{"compound": "CrB-type NbB", "system": "ε_biax = +1.6% in the (001) plane", "method": "hybrid DFT (HSE06)", "lowest optical phonon frequency at Γ (imaginary shown as negative) [1/cm]": 205.8}
{"compound": "Fe3GaSi2", "space_group": "P6/mmm", "system": "+1.6% biaxial strain in (0001), no Poisson relaxation", "method": "hybrid DFT (HSE06)", "theoretical band gap [eV]": 0.00}
{"compound": "MgZrRu4", "space_group": "F-43m", "method": "PET-OMat-S (machine-learned potential)", "lowest optical phonon frequency at Γ (imaginary shown as negative) [1/cm]": 80.56}
{"compound": "ZrPtSn", "space_group": "F-43m", "method": "RPA@r2SCAN", "E_f [eV per atom]": -1.11}
{"compound": "Mg2SnSiO6", "space_group": "R3", "method": "PET-OMAD-S (machine-learned potential)", "bulk modulus K [GPa]": 164}
{"compound": "infinite-layer CaCuO2", "system": "ε_biax = -0.8% in the (110) plane", "method": "DFT (r2SCAN)", "near-Fermi-level density of states (DOS, window half-width ≈ 0.2 eV) [states/eV per atom]": 0.172, "average v_F [10⁵ m/s]": 6.824, "orientationally averaged unscreened plasma frequency [eV]": 4.389, "direction-averaged ρλ [10⁻¹⁶ Ω m²]": 18.27, "strain energy [meV/atom]": 1.350, "mean in-plane stress σ_∥ (positive = tensile) [GPa]": -2.383}
{"compound": "VW2NbC4", "space_group": "Cmmm", "method": "PET-MAD-S 1.6 (machine-learned potential)", "G_VRH [GPa]": 144.4, "VRH Young's modulus [GPa]": 374.4, "ν_VRH": 0.296, "speed of sound (longitudinal, polycrystalline) [km/s]": 6.635, "v_t (polycrystal) [km/s]": 3.568, "elastic Debye temperature θ_D [K]": 546.2}
{"compound": "Ag2In4Ni2BiSb3", "space_group": "C2", "method": "MACE-MPA-0 (machine-learned potential)", "remark": "doubtful: the cell and its end members may not have kept one structure", "excess enthalpy over a mechanical mixture of F222 AgIn2NiBi2 and F222 AgIn2NiSb2 [meV/atom]": -4.357}
{"compound": "K4CdAs2", "space_group": "R-3m", "method": "PET-OMAD-S (machine-learned potential)", "G_VRH [GPa]": 7.18, "VRH Young's modulus [GPa]": 18.56, "C11 [GPa]": 26.13, "C12 [GPa]": 8.45, "C13 [GPa]": 7.77, "C33 [GPa]": 34.91}
{"compound": "Hf4FeNi", "space_group": "P4/mmm", "system": "on the lattice of Ti4FeNi", "method": "DFT (PBEsol)", "lowest optical phonon frequency at Γ (imaginary shown as negative) [1/cm]": 69.94}
{"compound": "Sr2ScBiO6", "space_group": "R-3", "method": "SevenNet-0+D3(BJ) (machine-learned potential)", "E_f [eV per atom]": -2.57}
{"compound": "GaSbAs2", "space_group": "R-3m", "method": "DFT (r2SCAN)", "mean atomic volume [Å^3/atom]": 21.6}
{"compound": "NaAg2GaCl6", "space_group": "R3", "method": "PET-OMat-S (machine-learned potential)", "lowest optical phonon frequency at Γ (imaginary shown as negative) [1/cm]": 20.59}
{"compound": "Sc5Co4Ni", "space_group": "P4/mmm", "system": "+0.8% [100] uniaxial strain", "method": "DFT (PBEsol)", "near-Fermi-level density of states (DOS, window half-width ≈ 0.2 eV) [states/eV per atom]": 0.563, "near-E_F spin polarization [%]": 14.56, "largest on-site spin moment [Bohr magnetons]": 0.316, "strain energy [meV/atom]": 0.167, "σ (uniaxial, tension positive) [GPa]": 0.946}
{"compound": "CaAl2Te4", "space_group": "I422", "method": "DFT (r2SCAN)", "theoretical band gap [eV]": 1.79}
{"compound": "Al2MoVN4", "space_group": "P3m1", "method": "DFT (PBEsol)", "near-Fermi-level density of states (DOS, window half-width ≈ 0.2 eV) [states/eV per atom]": 0.292}